Calculated properties

Calculations on yttrium oxide (Y₂O₃) (#194) with MS-PBEl yield an E_f of -3.50 eV per atom. In the lab, Y2O3 (cubic, Ia-3) shows a formation enthalpy of -455.4 kcal/mol (298 K).
Calculations on YAgSSe (#166) with MACE-MPA-0 (machine-learned potential) yield an E_f of -1.26 eV per atom.
Calculations on Mg₄MoTeO₁₀ (#38) with LDA (remark: doubtful: it includes the strain energy of another functional's geometry) yield an E_f of -2.40 eV per atom.
Calculations on Cs2AgRhH6 (P-3m1) with PET-OMAD-S (machine-learned potential) yield an E_f of -0.28 eV per atom.
Calculations on Hg₅ZnS₂Te₄ (#156) with PET-OMAD-S (machine-learned potential) yield an E_f of -0.18 eV per atom.
With mBEEF, we obtain for rubidium strontium oxide (Rb₂SrO₂) (#164) an E_f of -1.76 eV per atom.
Calculations on TiSn2S6 (C2/m) with HSE06+D3(BJ) yield an E_f of -0.89 eV per atom.
With PBEsol, we obtain for Ga₄Al₄NAs₇ (#160) an E_f of -0.30 eV per atom.
Calculations on Ba₂Zn₂BiSbF₂ (#99) with r2SCAN+rVV10+SOC yield an E_f of -1.96 eV per atom.
Calculations on Mg₄HfGeO₈ (#216) with revTPSS yield an E_f of -2.72 eV per atom.
With PET-OMat-S (machine-learned potential), we obtain for sodium mercury telluride (Na₂HgTe) (#225) an E_f of -0.67 eV per atom.
With HSE06, we obtain for intermetallic Ca₄PdZn (#123) (remark: doubtful: it includes the strain energy of another functional's geometry) an E_f of -0.32 eV per atom.